Simulation summary

At the GGA-PBEsol level, a (110) slab of In$_2$ScYN$_4$ (P4mm, no. 99) (7.0 Å thick) shows an E$_{vac}$ − E$_{CBM}$ of 3.28 eV.
According to r²SCAN, a (010) slab of Al$_2$InB$_2$As$_5$ (Cm, no. 8) (5.6 Å thick) has an E$_{vac}$ − E$_{CBM}$ of 4.87 eV.
According to GGA-PBEsol, a (010) slab of Nb$_2$Cu$_3$O$_8$ (P-1, no. 2) (9.6 Å thick) (remark: not the ground state; doubtful) has an E$_{vac}$ − E$_{CBM}$ of 3.39 eV.
According to HSE06+D3(BJ), a sheet of AsP3 (Cm) (3 layers) (remark: doubtful) has an E$_{vac}$ − E$_{CBM}$ of 4.75 eV.
According to r²SCAN, a (110) slab of CoPdAg$_2$F$_6$ (P-1, no. 2) (6.4 Å thick) has an E$_{vac}$ − E$_{CBM}$ of 6.36 eV.
At the r²SCAN level, a (110) slab of lithium orthoniobate (Pmn2$_1$, no. 31) (8.5 Å thick) shows an E$_{vac}$ − E$_{CBM}$ of 0.88 eV.
According to r²SCAN, a (010)-oriented film of thallium(I) fluoride (≈9-Å-thick layer) has an E$_{vac}$ − E$_{CBM}$ of 2.48 eV.
According to HSE06@PBE, a sheet of AgP2BiSe6 (R-3) (2 layers) has an E$_{vac}$ − E$_{CBM}$ of 3.71 eV.
At the r²SCAN+rVV10 level, a (110) slab of MnBaAs$_2$O$_8$ (C2/m, no. 12) (8.9 Å thick) (remark: not the ground state) shows an E$_{vac}$ − E$_{CBM}$ of 4.77 eV.
According to GGA-PBEsol, a (0001) slab of 1T-NiLi$_2$O$_2$ (4.9 Å thick) has an E$_{vac}$ − E$_{CBM}$ of 1.29 eV.
At the HISS level, a (010) slab of Ga$_2$In$_2$STe$_5$ (Cm, no. 8) (4.2 Å thick) shows an E$_{vac}$ − E$_{CBM}$ of 4.08 eV.
According to HISS+SOC, a (010) slab of Ag$_2$SiTe$_3$ (Cc, no. 9) (19.9 Å thick) has an E$_{vac}$ − E$_{CBM}$ of 4.37 eV.
At the LDA+U level, a (001) slab of α-silver metavanadate (C2/c, no. 15) (5.3 Å thick) shows an E$_{vac}$ − E$_{CBM}$ of 5.34 eV.
According to GGA-PBEsol, a (010)-oriented film of IrAsTe (approximately 12 Å thick, with S on the outermost Te sites) has an E$_{vac}$ − E$_{CBM}$ of 4.78 eV.
According to TM, a freestanding sheet of Te$_2$As$_2$S has an E$_{vac}$ − E$_{CBM}$ of 4.99 eV.
According to HISS+SOC, ZnCs4As2 (11-20) (R-3m) (15.4 Å slab) has an E$_{vac}$ − E$_{CBM}$ of 1.68 eV.
According to HISS, a freestanding sheet of molybdenum nitride trichloride (P-1, no. 2) (1 monolayer) has an E$_{vac}$ − E$_{CBM}$ of 5.86 eV.
According to r²SCAN, a (11-20) slab of Ca$_3$SeC$_3$ (P-6m2, no. 187) (4.0 Å thick) has an E$_{vac}$ − E$_{CBM}$ of 1.84 eV.
According to HSE, the (11-20) surface of Al5As3Sb2 (R3m) (4.1 Å film) has an E$_{vac}$ − E$_{CBM}$ of 3.51 eV.
At the v2-sregTM level, a (001) slab of Ag$_4$CaP$_2$ (P4$_2$/mnm, no. 136) (4.1 Å thick) shows an E$_{vac}$ − E$_{CBM}$ of 3.94 eV.
At the GGA-PBEsol level, a (100) slab of In$_2$CuPSe$_2$ (I-4m2, no. 119) (4.1 Å thick) shows an E$_{vac}$ − E$_{CBM}$ of 4.30 eV.
According to r²SCAN, a (110) slab of wolframite-type magnesium molybdate (P2/c, no. 13) (3.6 Å thick) has an E$_{vac}$ − E$_{CBM}$ of 3.22 eV.
According to r²SCAN, a (001) slab of RuGdO$_4$ (P2$_1$/c, no. 14) (7.2 Å thick) (remark: not the ground state; doubtful: the run may have ended in a false, metastable or unconverged electronic or spin state) has an E$_{vac}$ − E$_{CBM}$ of 4.59 eV.
According to HISS, a (11-20) slab of Cd$_5$S$_3$Te$_2$ (R3m, no. 160) (8.6 Å thick) has an E$_{vac}$ − E$_{CBM}$ of 3.79 eV.
At the r²SCAN level, a (100) slab of TiGeO$_4$ (I-4m2, no. 119) (5.6 Å thick) shows an E$_{vac}$ − E$_{CBM}$ of 4.38 eV.
At the r²SCAN level, a (100) slab of strontium selenite (Pnma, no. 62) (18.7 Å thick) shows an E$_{vac}$ − E$_{CBM}$ of 1.55 eV.
At the r²SCAN level, a (100) slab of InK$_3$Br$_4$ (I4/mmm, no. 139) (6.5 Å thick) shows an E$_{vac}$ − E$_{CBM}$ of 1.29 eV.
At the SCAN level, a (001) slab of MgRb$_2$Cl$_2$Br$_2$ (I4/mmm, no. 139) (8.4 Å thick) shows an E$_{vac}$ − E$_{CBM}$ of 1.10 eV.
According to r²SCAN+D3(BJ), a freestanding sheet of NbS$_2$Br$_2$ (C2/m, no. 12) (thickness of 2 layers) has an E$_{vac}$ − E$_{CBM}$ of 4.06 eV.
At the r²SCAN level, the (001) surface of In2HfO5 (Cmcm) (16.1 Å film) shows an E$_{vac}$ − E$_{CBM}$ of 3.63 eV.
At the HSE level, the (010) surface of BiSO3F (P21/m) (3.5 Å film) shows an E$_{vac}$ − E$_{CBM}$ of 3.74 eV.
According to r²SCAN, a (100) slab of CuScSSe (C2/m, no. 12) (12.4 Å thick) has an E$_{vac}$ − E$_{CBM}$ of 3.95 eV.